First-principles data

Sb2Se2Te (#166), +2% (0001) biaxial strain, out-of-plane dimension fixed | HSE | computed smallest direct gap: 0.480 eV
BaAg2S2 (P-3m1) | HSE06@PBE | computed smallest direct gap: 2.013 eV
wurtzite BeTe (P63mc) | r²SCAN | computed smallest direct gap: 3.203 eV [experiment: BeTe (F-43m): smallest direct gap = 4.1 eV (298 K)]
orthorhombic perovskite barium metaplumbate, under uniaxial strain of +0.5% in the [100] direction | GLLB-SC | computed smallest direct gap: 0.445 eV
La2ScAlO6 (#123), lattice fixed to that of La2LuAlO6 | r²SCAN | computed smallest direct gap: 3.267 eV
scandium nitride (#194), starting prototype: NiAs | PBE0 | computed smallest direct gap: 1.816 eV [experiment: ScN (rock-salt, Fm-3m): smallest direct gap = 2.1 eV]
WSTe (R3m), +1% biaxial strain in the (0001) plane, other dimensions held | GW (G₀W₀@PBE) | computed smallest direct gap: 1.857 eV
1T-hafnium disulfide (#164), ε_biax = +1% in the (0001) plane | GW (G₀W₀@PBE) | computed smallest direct gap: 2.855 eV
LiNbO3-type magnesium metastannate, external pressure of 5 GPa | AM05 | computed smallest direct gap: 2.391 eV
HgZnSe2 (#156), under uniaxial strain of +2% in the [0001] direction | MS2 (remark: doubtful: the gap is so narrow that the bands may be crossed or inverted) | computed smallest direct gap: 0.036 eV
Ca2TiPtO6 (#12) | GGA-PBE | computed smallest direct gap: 1.189 eV
WMoSTe3, freestanding sheet | GGA-PBEsol | computed smallest direct gap: 1.299 eV